Simulation summary

Formula & Case & Theory & Remark & Electronic energy change of the reaction, ΔE [eV] & Thermodynamic driving force as ΔG of reaction at 200 °C, each gas at 1 bar [eV] & Thermodynamic driving force as ΔG of reaction at 300 °C, each gas at 1 bar [eV] & Thermodynamic driving force as ΔG of reaction at 400 °C, each gas at 1 bar [eV] \\
\hline
reaction Ru(cymene)(tmm)(g) + 2 CH3OH(g) → Ru(s) + 7 C2H4(g) + 2 CO(g) & cymene: p-cymene, tmm: trimethylenemethane & rev-vdW-DF2 & this method missed its lab check, putting depositions too far uphill & 5.27 & -0.03 & -1.01 & -1.97 \\
the reaction 4 Zn(C2H5)2(g) + MoBr4(g) → Mo(s) + 4 Zn(C2H5)Br(g) + 4 C2H4(g) + 2 H2(g) & - & rev-vdW-DF2 & this method missed its lab check, putting depositions too far uphill & -0.25 & -3.97 & -4.63 & -5.28 \\
reaction Rh(EtCp)(cod)(g) + 39/2 H2(g) → Rh(s) + 15 CH4(g) & cod: 1,5-cyclooctadiene & RPBE//rev-vdW-DF2 & this method missed its lab check, putting depositions too far uphill & -17.35 & -12.62 & -12.20 & -11.72 \\
reaction Ir(EtCp)(cod)(g) + 81/4 O2(g) → Ir(s) + 15 CO2(g) + 21/2 H2O(g) & cod: 1,5-cyclooctadiene & optB88-vdW//rev-vdW-DF2 & this method missed its lab check, putting depositions too far uphill & -83.89 & -86.22 & -86.80 & -87.39 \\